{"compound": "reaction Rh(acac)(cod)* → Rh(acac)* + cod* on Rh(211) precovered with 7.3 CO per nm²", "system": "1.78 nm² cell, acac: acetylacetonate, cod: 1,5-cyclooctadiene", "method": "optB88-vdW//rev-vdW-DF2", "remark": "the same calculation in rev-vdW-DF2 missed its lab check on clean surfaces' barriers; the clean surface was searched harder than the layer; DFT didn't follow the whole path; it binds differently on the clean surface", "ΔE_a,app (covered − clean), with gas-phase reference states [eV]": 3.63}